Computed values

Compound	Symmetry	Theory	Remark	Result
BeWB	P$\bar{6}$2m	r²SCAN	-	magnetic moment per atom 0.00 Bohr magnetons per atom
CoBi$_{2}$O$_{5}$	P2$_{1}$	r2SCAN+U+rVV10	-	enthalpy of formation -1.25 eV per atom
YHfSnN3	P21/m	r2SCAN+rVV10	-	density 7.29 g cm⁻³; E$_{coh}$ per atom 6.05 eV per atom
TcCrOF$_{5}$	P2/c	r2SCAN+U	-	density 4.36 g cm⁻³; energy above the lowest-energy combination of other phases 54 meV per atom
(111) Cs$_{3}$As$_{7}$ surface	F$\bar{4}$3m	r²SCAN	may be polar	specific surface energy 0.06 J/m²
Hf12W3Ir49	Fm-3m	r²SCAN	-	magnetic moment per atom 0.00 Bohr magnetons per atom
ZrAu$_{4}$O$_{4}$	Immm	r²SCAN	-	density 10.91 g cm⁻³; energy above the lowest-energy combination of other phases 200 meV per atom; E$_{coh}$ per atom 4.52 eV per atom
AuSb4P5	P2/m	r2SCAN+rVV10	-	magnetic moment per atom 0.00 Bohr magnetons per atom
Zn$_{2}$ScGe$_{3}$	Pmm2	r²SCAN	-	enthalpy of formation -0.25 eV per atom
RBBF	R32	G0W0 from r2SCAN	-	calculated difference between the direct and fundamental G0W0 band gaps without excitonic effects 0.02 eV
Pt$_{3}$Ni$_{2}$	P$\bar{3}$m1	r²SCAN	-	largest site-resolved magnetic moment 1.12 μB; magnetisation μ$_{0M}$ 0.00 T; abs(P(E$_{F}$)) 0.00 %; energy of the lowest non-ferromagnetic order relative to the ferromagnetic state -16 meV per magnetic atom
Si$_{4}$C$_{3}$NF	Pnma	HSE	-	calculated band-gap energy 2.57 eV